DFT results

When Sr4V3O10 (I4/mmm) (wavelength: 633, thickness: 10) is calculated with r2SCAN+U, the CIELAB red–green component is -2, the CIE b* is -9, the CIELAB chroma C*ab is 10, the solar absorptance of a flat surface is 74 %, the visible light transmittance of a film 10 nm thick is 87 % and the hyperbolic bandwidth is 0.75 eV. When MoP2O7 (C2) is calculated with Boltzmann equation in r2SCAN+U, the relative contribution of phonon coherences to the lattice thermal conductivity at 300 K (BTE, r2SCAN+U) is 3.02 % and the mean relative phonon linewidth at 300 K (BTE, r2SCAN+U) is 1.67 %. We ran r²SCAN on Ag2CdSiSe3S (P1) and found that its magnetic moment per atom is 0.00 μB/atom. We ran r2SCAN+rVV10 on Pd5HgZn2 (I4/mmm) and found that its volume is 14.8 A^3/atom.